HSE06-D3(BJ)//r2SCAN+rVV10 with a CCSD(T) cluster correction gives the etch step (*Si)2SiBr2 + Br(g) → (*Si)SiBr3 + *Si• (Br• breaking the Si-Si back bond; once the site has reacted with 1 HBr) on Si(111), with one H on each top Si atom (1.15 nm² cell) (remark: not checked against measurements; without the halogen atom's spin-orbit coupling) an adsorption energy E_ads prior to reaction, with negative values for exothermic adsorption of -0.26 eV.
ωB97M-V//ωB97X-D3(BJ) predicts that the gas-phase dissociative electron attachment e⁻ + AlF3(PMe3) → AlF2(PMe3) + F⁻ (remark: not checked against measurements) has an Eth (thermochemical, 0 K) of 3.81 eV.
r²SCAN gives P at the fcc Cu Σ17(410)[001] symmetric tilt grain boundary (area per solute atom of 0.79 nm²) (remark: only its sign was checked against measurements) a Rice-Wang strengthening energy per solute atom (positive = strengthening, negative = embrittling), solute in its most stable site on either fracture surface of -0.83 eV and a solute-induced change in work of separation, with the solute at its most stable site on either fracture surface of -0.17 J/m^2.
r2SCAN+rVV10 on rescaled rev-vdW-DF2 geometries predicts that substitutional S at the Si site 2.5 Å below the Ni/Si-terminated NiSi(111) surface (b < a < c setting) (remark: the same calculation in rev-vdW-DF2 missed its lab check on pure metals) has an E_sub (S from H2S(g) − H2(g), Si to Si(s)) of 1.00 eV and an energy change on moving the impurity to this site from an equivalent site 4.9 Å below the surface of -0.01 eV.
PBEsol predicts that Hf0.5Zr0.5O2:(Y,Ta) in the polar Pca2₁ phase, on 6.25% and 6.25% of cation sites respectively (single-domain (001) epitaxial film at +2% in-plane biaxial strain, single Hf14Zr14Y2Ta2O64 SQS, 1 ∥ long axis, 3 ∥ polarization defined relative to the fluorite phase) (remark: not checked against measurements) has a C44 of 79 GPa, a C55 of 65 GPa and a C66 of 99 GPa.
PBE0-D3(BJ)//ωB97X-D3(BJ) predicts that the reaction V(O)H3(g) + e⁻ → VH3(g) + O⁻(g) (remark: not checked against measurements) has an Eth (thermochemical, 0 K) of 4.48 eV.
vdW-DF2 predicts that Mo(NMe2)4 adsorbed on Ru(0001), with a quarter layer of O in hcp hollows (2×2) (molecular adsorption, coverage 0.99 nm⁻²) (remark: partly dissociated, with a bond stretched by over 18%) has a shortest Mo-Ru bond length between adsorbate and surface of 2.59 Å.
HSE06-D3(BJ)//r2SCAN+rVV10 gives the etch step H(g) → H (on the site's own Si), with the surface's Ge-Si parted (the first reaction of H• near the Si-Ge dimer bond of (*Ge)2(*GeF)SiF) on Si0.5Ge0.5(100) 2×1 with a single F bonded to each dimer atom (one Si at the site coordinated before the step to F at 1.59 Å and Ge at 2.38, 2.39 and 2.46 Å, 1.22 nm² simulation cell) (remark: not checked against measurements; its electronic state is in doubt; one random arrangement of the alloy) an energy of the product relative to the separated reactants of -1.20 eV.
r2SCAN+rVV10 gives H2 adsorbed on amorphous Si3N4 with 4.3 NH2 and 4.3 NH per nm², carrying the product of Mo(CO)6 → Mo(CO)5* + CO (1.16 nm² of surface per supercell) (remark: one patch of a glass that a learned potential made; the slab has a lower form) a minimum interatomic distance between H of the adsorbed molecule and Si of the substrate surface of 3.17 Å and a net Bader charge of the adsorbed molecule of 0.00 e.
PBEsol gives the bcc Mo(110) / 1 atomic plane of rock-salt TiN(001) / bcc Mo(110) junction (bottom layer first, near-coincidence cell with 7, 5 and 7 surface unit cells, strain no more than 2.6%, twist angles between neighbouring crystals' close-packed directions θ1 = 9°, θ2 = 9°) (remark: the same calculation in r2SCAN missed its lab check; an idealized interface; a layer is distorted or partly rebuilt) a work of adhesion per unit area of the upper Mo to the TiN of 3.17 J/m^2.
HSE06 on r2SCAN geometries predicts that a Zn atom (bonded to 4 O and 1 H; to 5 O without the defect; 1.79 Å from the defect) at an O vacancy holding one H (charge +1; as H on metal; the missing O was bonded to 4 Zn; nearest metals Zn at 1.9 Å, Zn at 2.1 Å, Zn at 2.4 Å, Zn at 2.8 Å and Zn at 2.9 Å) in amorphous In-Ga-Zn oxide (In:Ga:Zn = 1:1:4) (remark: such values missed their lab check; a learned potential made the glass) has a ⁶⁷Zn quadrupole coupling constant (C_Q) of -9.3 MHz.
optB88-vdW//rev-vdW-DF2 predicts that the decomposition of surface-bound SiH3F to surface-bound SiH3 and fluorine adatom on Mo(111) (remark: the same calculation in rev-vdW-DF2 missed its lab check; it probably has a faster way to split; DFT didn't follow the whole path) has an ETS − EIS, with the adsorbed reactant as initial state of 0.10 eV and an ETS relative to the gas-phase reactant of -1.30 eV.